crystal & space group & system & method & result \\
\hline
ordered SrSe0.25Te0.75 & No. 65 & under uniaxial strain of +2.4% in the [100] direction & GLLB-SC & computed E_g 3.45 eV \\
W2MoCo3 & No. 25 & under 1.5 GPa pressure & r2SCAN+rVV10 & computed E_g 0.00 eV \\
AgSc4AlSe8 & P-42m & -2.4% uniaxial strain along [100] & OFR2 & computed direct gap E_g,dir 1.777 eV \\
TiWMoCo & No. 44 & - & EAM (force field) & volume per atom 15.3 Å3/atom \\
SrSc2HfO6 & P4/mmm & - & HSE06 & volume per atom 12.5 Å3/atom \\
MoSiGe & No. 153 & (11-20) biaxial strain, ε_∥ = +1.5%, ε_⊥ = 0 & r2SCAN & elastic strain energy 9.532 meV per atom; mean in-plane normal stress in the tension-positive convention 7.051 GPa \\
Cd4GeSTe4 & I4mm & - & r2SCAN & volume per atom 27.9 Å3/atom \\
ordered Cs0.5K1.5S & No. 115 & - & r2SCAN & compression modulus 19 GPa \\
ordered Hg0.2Mg0.8Se0.4Te0.6 & No. 160 & under uniaxial strain of +1.6% in the [11-20] direction & MACE-MPA-0+D3(BJ) (machine-learned potential) & elastic strain energy 0.903 meV per atom; uniaxial stress σ (positive in tension) 0.586 GPa \\
CoWSb2 & P63/mmc & - & HSE06 & elastic stiffness constant C44 132.6 GPa; VRH Poisson's ratio 0.282; aggregate compressional wave velocity V_P 4.909 km s⁻¹; polycrystalline transverse sound velocity 2.705 km s⁻¹; Debye temperature derived from elastic moduli 342.8 K \\
RbAlS2 & No. 84 & - & HSE06 & absorption edge at α = 10 μm⁻¹ 5.490 eV; power reflection coefficient at 589 nm 6.775 %; refractive index at a wavelength of 589 nm 1.704; imaginary part of the refractive index at 589 nm 0.000; refractive index at a wavelength of 193 nm 2.309; imaginary part of the refractive index at 193 nm 0.425 \\
Ti3Mo4 & I4/mmm & - & EAM (force field) & volume per atom 16.3 Å3/atom \\